DFT (r2SCAN) predicts that the La-In-Al compound LaInAl3 in #74 has a number of 5d electrons per lanthanum atom in filled states of 2.5, a normalized first moment of the occupied La 5d projected density of states about E_F of -2.20 eV, a number of 4f electrons per lanthanum atom in filled states of 0.1, a normalized first moment of the occupied La 4f projected density of states about E_F of -1.40 eV, a number of 5s electrons per indium atom in filled states of 1.1 and a normalized first moment of the occupied In 5s projected density of states about E_F of -5.43 eV. DFT (r2SCAN) predicts that ordered Hf0.25Zr0.75O2 in #121 has a ⟨q_Bader⟩(Hf) of 2.74 e, a ⟨q_Bader⟩(Zr) of 2.70 e and a ⟨q_Bader⟩(O) of -1.36 e. DFT (r2SCAN) gives Ag14SnGe in Amm2 a ħω_p of 6.13 eV, an rms Fermi velocity ⟨v_F²⟩^(1/2) of 9.59 ×10⁵ m/s, an interconnect figure of merit ρλ of 13.6 ×10⁻¹⁶ Ω m², a lowest Drude plasma frequency of 5.69 eV, an ω_p,max of 6.48 eV and a resistivity scaling figure of merit ρλ for the best axis of 12.6 ×10⁻¹⁶ Ω m². DFT (r2SCAN) predicts that manganese ruthenium silicide (MnRu6Si5) in #65 has a ⟨q_Bader⟩(Mn) of 0.84 e, a ⟨q_Bader⟩(Ru) of -0.78 e and a ⟨q_Bader⟩(Si) of 0.76 e. hybrid DFT (HSE06) gives calcium magnesium tin telluride (Ca2MgSn3Te6) in #12 a calculated electronic band gap of 0.83 eV. DFT (r2SCAN) gives the Sr-La-Zn compound SrLaZn2 in #123 a hyperbolic window width of 0.00 eV and an average interband ε₂ between 800 and 2500 nm of 36. DFT (r2SCAN) gives iron zinc antimonide (FeZnSb2) in #164 a ħω_p of 3.86 eV, an rms Fermi velocity ⟨v_F²⟩^(1/2) of 4.63 ×10⁵ m/s, an interconnect figure of merit ρλ of 16.8 ×10⁻¹⁶ Ω m², a lowest Drude plasma frequency of 3.24 eV, an ω_p,max of 4.14 eV and a resistivity scaling figure of merit ρλ for the best axis of 14.9 ×10⁻¹⁶ Ω m². DFT (r2SCAN) predicts that barium titanium iridium oxide (Ba2TiIrO6) in #225 has a bulk modulus K of 187 GPa.